Calculated properties

| Crystal | Space group | Case | Theory | Remark | Result |
|---|---|---|---|---|---|
| wolfram | Im-3m, no. 229 | copper atoms randomly occupying tungsten lattice sites, concentration of 3.0 per 100 host sites | r²SCAN on PBEsol geometries | - | density of states at the Fermi level 0.44 states/(eV atom) |
| TiSi2 | Fddd | randomly placed F atoms on Si sites, 11.9 per 100 lattice sites, or 18% of the Si sites | LDA on PBEsol geometries | the lattice partly rebuilt itself on relaxing | density of states at the Fermi level 0.49 states/(eV atom) |
| Al2La | Fd-3m, no. 227 | lanthanum atoms randomly occupying aluminum lattice sites, defect-to-lattice-site ratio 5.9:100, corresponding to 9% of the aluminum positions | LDA on PBEsol geometries | from only two cells | density of states at the Fermi level 0.67 states/(eV atom) |
| ditantalum silicide | I4/mcm, no. 140 | freestanding NW (wire axis ∥ [001], D = 0.49 nm), 6-atom Ta4Si2 repeat unit | PBEsol on rescaled r²SCAN geometries | run without spin, though it may be magnetic | density of states at the Fermi level (broadened, with the Fermi level inside its gap) 0.660 states/(eV atom) |
| HfN | Fm-3m | free-standing 1.02 nm diameter [100] nanowire, 32 atoms per repeat, as Hf16N16 | RPBE on rescaled r²SCAN geometries | - | density of states at the Fermi level 0.703 states/(eV atom) |
| molybdenum | Im-3m, no. 229 | germanium atoms randomly occupying molybdenum lattice sites, concentration of 6.0 per 100 host sites | LDA on PBEsol geometries | - | density of states at the Fermi level 0.58 states/(eV atom) |
| purple gold | Fm-3m, no. 225 | freestanding 0.35 nm (111) film, 3-atomic-layer slab, Al-terminated on both sides, unrelaxed spacing of 0.87 Å to the subsurface Au layer | PBEsol on rescaled r²SCAN geometries | - | density of states at the Fermi level 0.405 states/(eV atom) |
| niobium monophosphide | I41md, no. 109 | freestanding 0.66 nm (112) film, non-symmetric slab, 6 layers of atoms, niobium-terminated upper face decorated with ordered hydrogen adatoms at an areal density of 3.4 nm⁻² | r²SCAN | - | density of states at the Fermi level (per atom of the conductor) 0.550 states/(eV atom) |
| amorphous-phase Ru50Nb50 | - | melt-and-quench method | r²SCAN on PBEsol geometries | a learned potential made the glass | density of states at the Fermi level 0.83 states/(eV atom) |
| iridium | Fm-3m, no. 225 | niobium atoms randomly occupying iridium lattice sites, concentration of 2.9 per 100 host sites | LDA on PBEsol geometries | - | density of states at the Fermi level 0.87 states/(eV atom) |
| zirconium disilicide | Cmcm, no. 63 | freestanding 0.55 nm (001) film, 3-atomic-layer-thick film | RPBE on rescaled r²SCAN geometries | - | density of states at the Fermi level 0.499 states/(eV atom) |
| Ta | Im-3m | randomly placed Re atoms on Ta sites, 3.0 per 100 lattice sites | LDA on PBEsol geometries | - | density of states at the Fermi level 1.1 states/(eV atom) |
| Co2Si | Pnma | randomly placed Si atoms on Co sites, 3.1 per 100 lattice sites, or 5% of the Co sites, begun with parallel moments | PBEsol | any ferromagnetism of this host is weak, and may not be real | density of states at the Fermi level 0.76 states/(eV atom) |
| Ti | P63/mmc | free-standing 3.01 nm thick (0001) film, 13 atomic layers | RPBE on rescaled r²SCAN geometries | functionals differ widely on its moments | density of states at the Fermi level 1.03 states/(eV atom) |
| platinum monosilicide | Pnma, no. 62 | freestanding NW (wire axis ∥ [001], D = 0.95 nm), 28-atom Pt14Si14 repeat unit | RPBE on rescaled r²SCAN geometries | partly reconstructed from the ideal cut | density of states at the Fermi level 0.424 states/(eV atom) |
| copper | Fm-3m, no. 225 | cobalt atoms randomly occupying copper lattice sites, defect-to-lattice-site ratio 12.0:100, initial spin moments aligned parallel | r²SCAN on PBEsol geometries | from only two cells; this functional tends to overestimate metals' moments | density of states at the Fermi level 0.37 states/(eV atom) |